DFT results

When the Ga–H complex (Ga_Al–H_i) in alpha-Al2O3 (charge 0, spin 1/2, about C3 symmetry, nucleus: Ga with 1 H at 1.86 Å and 6 O at 1.93 to 2.05 Å, part of the defect, 1.86 Å from the atom with the most spin) is calculated with HSE06 (remark: this charge is never the stable one; the isotropic part lacks core polarization), the isotropic ⁶⁹Ga hyperfine coupling a is -115 MHz and the axial ⁶⁹Ga hyperfine coupling b (A∥ = a + 2b) is 12.7 MHz.

We ran HSE06 on the Cl–Li complex (ClO–LiGa) in monoclinic Ga2O3 (charge 0, spin 1/2, on the Ga site with 4 O at a mean 1.84 Å and the O site with 3 Ga at a mean 1.91 Å, about C1 symmetry, nucleus: Ga with 6 O at 1.92 to 2.08 Å, 2.0 Å from the atom with the most spin) (remark: the isotropic part lacks core polarization) and found that its isotropic ⁶⁹Ga hyperfine coupling a is -56.1 MHz and its axial ⁶⁹Ga hyperfine coupling b (A∥ = a + 2b) is -0.38 MHz.

When Mn on Ga's site next to a vacancy of N in wurtzite GaN [P63mc] (charge 0, spin 5/2, about Cs symmetry, nucleus: Ga with 4 N at 1.91 to 1.96 Å, 3.19 Å from the atom with the most spin, mean of 2 alike) is calculated with HSE06 (remark: the isotropic part lacks core polarization), the isotropic ⁶⁹Ga hyperfine coupling a is 8.43 MHz and the axial ⁶⁹Ga hyperfine coupling b (A∥ = a + 2b) is 0.67 MHz.

We ran r2SCAN on HSE06 geometries on Pd on the Ga site (PdGa) in ZB GaAs (charge 0, spin 3/2, about Td symmetry, nucleus: Ga with 4 As at 2.45 Å, 6.94 Å from the atom with the most spin, mean of 12 alike) (remark: the ground state is unsure; the isotropic part lacks core polarization; in a test radical the isotropic part was over 25% off the all-electron value) and found that its isotropic ⁶⁹Ga hyperfine coupling a is -2.53 MHz and its axial ⁶⁹Ga hyperfine coupling b (A∥ = a + 2b) is -0.10 MHz.

We ran DD-PBE0 on HSE06 geometries on a vacancy of P next to interstitial H in zinc-blende GaP [F-43m] (charge -1, spin 1/2, about Cs symmetry, nucleus: Ga with 4 P at 2.35 to 2.37 Å, 3.97 Å from the atom with the most spin) (remark: the isotropic part lacks core polarization) and found that its isotropic ⁶⁹Ga hyperfine coupling a is 143 MHz and its axial ⁶⁹Ga hyperfine coupling b (A∥ = a + 2b) is 6.83 MHz.

When vanadium on the Ga site in InGaZnO4 [#10] (Ga and Zn ordered in rows, charge 0, spin 1, about Cs symmetry, nucleus: Ga with 5 O at 1.87 to 2.15 Å, 3.09 Å from the atom with the most spin) is calculated with HSE06 (remark: the isotropic part lacks core polarization), the isotropic ⁶⁹Ga hyperfine coupling a is 47.5 MHz and the axial ⁶⁹Ga hyperfine coupling b (A∥ = a + 2b) is 1.19 MHz.